1. Zr3Mn2Zn [P4/mmm], (110) surface, 4.5 Å film: r²SCAN+SOC calculated band gap 0.00 eV
2. trigonal In2Ga4As3Sb3 [P31m, trigonal], (10-10) slab, slab thickness = 6.4 Å: HISS+SOC calculated band gap 1.21 eV
3. rhombohedral Ca2LuSbO6 [R-3, rhombohedral], (11-20) slab, slab thickness = 8.6 Å: HSE06 calculated band gap 3.83 eV
4. FeCo4Ni4 [I4/mmm], (001) surface, 3.5 Å film: HSE06 calculated band gap 0.00 eV